Computed values

## Y4Zn4AlPb (P4/m)
DFT-PBEsol results
average volume per atom: 21.7 A^3/atom

## MgZnW2N4 (Imm2)
DFT (r2SCAN) results
average volume per atom: 9.8 A^3/atom

## Cd3Zn2Se3S2 (Cm)
DFT (r2SCAN) results
average volume per atom: 24.8 A^3/atom

## hexagonal Ca2Zn3Al (P63/mmc, hexagonal)
hybrid DFT (HSE06) results
average volume per atom: 20.7 A^3/atom

## tetragonal Ti4TaCo3 (P4/mmm, tetragonal)
EAM (force field) results
average volume per atom: 15.1 A^3/atom

## Ta3Pt (Pm-3n)
PET-OMAD-S (machine-learned potential) results
average volume per atom: 16.9 A^3/atom

## Ca2Ag7AuP4 (Pm)
DFT (r2SCAN) results
average volume per atom: 18.7 A^3/atom

## Hg3Zn2Te5 (Imm2)
hybrid DFT (HSE06) results
average volume per atom: 32.6 A^3/atom

## rhombohedral Sc4Pt2AgZn (R-3m, rhombohedral)
SevenNet-0 (machine-learned potential) results
average volume per atom: 18.8 A^3/atom

## monoclinic IrNiRu2Cu2 (C2/m, monoclinic)
MACE-MPA-0 (machine-learned potential) results
average volume per atom: 13.0 A^3/atom

## orthorhombic Ni4Au3Al (Fmmm, orthorhombic)
DFT-PBEsol results
average volume per atom: 13.2 A^3/atom

## BaNi2Ge (R-3m)
DFT (r2SCAN) results
average volume per atom: 20.5 A^3/atom

## trigonal Y2Cu2GeSn (P3m1, trigonal)
DFT-PBEsol results
average volume per atom: 19.5 A^3/atom

## orthorhombic Mg2CdHgZn4Te8 (Amm2, orthorhombic)
DFT (r2SCAN) results
average volume per atom: 31.4 A^3/atom

## monoclinic In2SnGeO7 (Cm, monoclinic)
DFT-PBEsol results
average volume per atom: 13.8 A^3/atom

## V5Si (Cmmm)
DFT (r2SCAN) results
average volume per atom: 13.1 A^3/atom